Calculated properties

- MnGa2Se4 (I-4), +0.5% uniaxial strain along [001]: TPSS total magnetic moment per atom 0.71 μ_B/atom
- LiH2I (P21/m), -0.75% biaxial strain in the (001) plane: HSE06+D3(BJ) computed smallest direct gap 5.838 eV
- BaCoF6 (R-3m): DFT (PBEsol) (remark: doubtful) volume per atom 13.3 Å³ per atom
- MnFe4Pd2Ni (P4/mmm), +1.2% uniaxial strain along [100]: r2SCAN meta-GGA volume per atom 13.1 Å³ per atom
- Mg2GdAg (I4/mmm), at 4.5 GPa: vdW-DF2 total magnetic moment per atom 0.00 μ_B/atom
- GaB2N2As (Fmm2): TASK direction-averaged hole mass mh (harmonic mean) 0.804 m0
- IrCo5Ni4 (P3m1): MACE-MPA-0 (machine-learned potential) C44 72.96 GPa, ν (Hill average) 0.309, polycrystalline longitudinal sound velocity 5.701 km/s, transverse acoustic velocity vT in polycrystalline form 2.999 km/s, elastic Debye temperature θD 442.5 K
- Y2MnZrS6 (R3), -0.8% biaxial strain in the (10-10) plane: DFT (PBEsol) volume per atom 21.8 Å³ per atom
- Sb4TeSe3Cl4 (P3m1): DFT-LDA conduction-band effective mass 0.21 m0
- ordered MgSi0.25Ge0.75N2 (P-4): r2SCAN meta-GGA volume per atom 11.4 Å³ per atom
- Pt2Ni (P-3m1): r2SCAN+rVV10 volume per atom 14.0 Å³ per atom
- V3Pd2Pt (P4/mmm): HSE06 hybrid DFT ΔHf -0.38 eV/atom